Computed values

## SrSnO₃/BaTiO₃ on BaTiO₃(001)
a dielectric-dependent hybrid + SOC results
valence band step from BaTiO₃ to SrSnO₃: -0.978 eV
calculated band gap of SrSnO₃: 4.503 eV
calculated band gap of BaTiO₃: 3.187 eV

## β-Ga1.5Al0.5O3/β-AlGa0.75In0.25O3 on β-AlGa0.75In0.25O3(001)
a dielectric-dependent hybrid + SOC results
remark: this method failed a lab check: barrier for holes
valence band step from β-AlGa0.75In0.25O3 to β-Ga1.5Al0.5O3: 0.129 eV

## In₀.₁₂₅Al₀.₄₃₇₅Ga₀.₄₃₇₅N/GaN on GaN(0001)
HSE06 + SOC results
remark: this method failed a lab check: barrier for holes
valence band step from GaN to In₀.₁₂₅Al₀.₄₃₇₅Ga₀.₄₃₇₅N: -0.214 eV

## LaInO₃/PbSnO₃ on LaInO₃(001)
a dielectric-dependent hybrid + SOC results
valence band step from PbSnO₃ to LaInO₃: -0.458 eV
calculated band gap of LaInO₃: 4.780 eV
calculated band gap of PbSnO₃: 2.993 eV

## In₀.₃₁₂₅Ga₀.₆₈₇₅As₀.₇₅P₀.₂₅/Ge on GaAs(110)
HSE06 + SOC results
valence band step from Ge to In₀.₃₁₂₅Ga₀.₆₈₇₅As₀.₇₅P₀.₂₅: -0.534 eV
calculated band gap of In₀.₃₁₂₅Ga₀.₆₈₇₅As₀.₇₅P₀.₂₅: 1.194 eV
calculated band gap of Ge: 0.711 eV

## SrSn₀.₇₅Zr₀.₂₅O₃/Sr₀.₅Pb₀.₅Zr₀.₅Ti₀.₅O₃ on Sr₀.₅Pb₀.₅Zr₀.₅Ti₀.₅O₃(001)
a dielectric-dependent hybrid + SOC results
valence band step from Sr0.5Pb0.5Zr0.5Ti0.5O3 to SrSn0.75Zr0.25O3: -1.572 eV
calculated band gap of SrSn0.75Zr0.25O3: 5.481 eV
calculated band gap of Sr₀.₅Pb₀.₅Zr₀.₅Ti₀.₅O₃: 3.277 eV

## Bi₀.₅La₀.₅LuO₃/SrZrO₃ on SrZrO₃(001)
a dielectric-dependent hybrid + SOC results
valence band step from SrZrO3 to Bi0.5La0.5LuO3: 1.223 eV
calculated band gap of Bi0.5La0.5LuO3: 3.939 eV
calculated band gap of SrZrO₃: 5.925 eV

## Ge0.875Sn0.125/Zn0.8125Cd0.1875Se on ZnSe0.8125Te0.1875(110)
HSE06 + SOC results
valence band step from Zn₀.₈₁₂₅Cd₀.₁₈₇₅Se to Ge₀.₈₇₅Sn₀.₁₂₅: 1.674 eV
calculated band gap of Ge₀.₈₇₅Sn₀.₁₂₅: 0.306 eV
calculated band gap of Zn₀.₈₁₂₅Cd₀.₁₈₇₅Se: 2.069 eV